{"formula": "Cd1 Cu2 Se4 Si1", "sg": "I-42m, no. 121", "xc": "HSE06", "heat of formation [eV/atom]": -0.53}
{"formula": "Pd2SiGeS6", "sg": "Cm", "xc": "LDA", "remark": "doubtful: it includes the strain energy of another functional's geometry", "PdGeS3–PdSiS3 mixing energy (C2/m endmembers as reference) [meV per atom]": 0.887}
{"formula": "Al2InP3", "sg": "P6322", "case": "-3.6% biaxial strain in the (10-10) plane", "xc": "r2SCAN", "cell length c [angstrom]": 5.806, "mass per unit volume [g cm⁻³]": 4.219, "mean distance to the closest neighbouring atom [angstrom]": 2.520, "min. Al–1NN distance [angstrom]": 2.466, "longest Al–neighbour distance in the first coordination sphere [angstrom]": 2.692, "perpendicular strain ε⊥ along the (10-10) normal [%]": 3.588}
{"formula": "K2 Li1 P1", "sg": "R3m, no. 160", "xc": "TASK", "remark": "doubtful", "hole effective mass (harmonic mean over directions) [mₑ]": 0.932}
{"formula": "Ba1 Co1 Ni1 P2", "sg": "I-4m2, no. 119", "xc": "LDA", "heat of formation [eV/atom]": -0.92}
{"formula": "Hf2FeCu", "sg": "Fm-3m", "xc": "AM05", "min. optical phonon freq. at Γ (imag. as negative) [1/cm]": 131.1}
{"formula": "Ca1 Cu1 Sr2", "sg": "P4mm, no. 99", "xc": "r2SCAN+rVV10", "remark": "doubtful", "electronic density of states near the Fermi level (within about 0.2 eV) [states/eV per atom]": 0.912, "⟨vF⟩ [10⁵ m/s]": 3.335}
{"formula": "Au2 Ba1 In1 Zn1", "sg": "I-4m2, no. 119", "xc": "LDA", "electronic density of states near the Fermi level (within about 0.2 eV) [states/eV per atom]": 0.522}